Calculated properties

Zn3In2Te2 in R-3m, #166 by LDA => density of states within about 0.2 eV of the Fermi energy 0.492 states/eV per atom
ScTi2InC in P4/mmm, #123 by N12 => formation enthalpy -0.58 eV per atom
PbPtS3Te in P3m1, #156 by r²SCAN+rVV10 => density of states within about 0.2 eV of the Fermi energy 0.344 states/eV per atom
Ba6PtAg in Amm2 by r²SCAN => softest optical mode frequency at q = 0 (negative if unstable) -27.31 cm^-1
PoSe2 in C2/m by r²SCAN+D3(BJ) => softest optical mode frequency at q = 0 (negative if unstable) 21.83 cm^-1
Al2NP in R3m by HSEsol => theoretical band gap 0.25 eV
La4CuIn3 in Pmm2, #25, under uniaxial strain of +0.5% in the [010] direction by r²SCAN+D3(BJ) => volume per atom 30.5 Å^3/atom
InAl2GaAs2Sb2 in Pm, -1.5% biaxial strain in the (010) plane by HISS+SOC => theoretical band gap 0.87 eV
Hf2SnNbSe8 in P3m1, #156 by MACE-MPA-0 (machine-learned potential) (remark: doubtful: it includes the strain energy of another functional's geometry) => formation enthalpy -0.93 eV per atom
CdZr2N in R-3m, on the lattice of MgZr2N by LAK => density of states within about 0.2 eV of the Fermi energy 0.519 states/eV per atom, Fermi-surface average of vF 4.102 10⁵ m/s
NbAu5 in Cmmm, #65 by r²SCAN (remark: without LO-TO splitting) => highest Γ-point phonon frequency 163 cm^-1
Ta2AuSi in P4/mmm, #123 by r²SCAN (remark: doubtful) => c-axis Drude plasma frequency 3.839 eV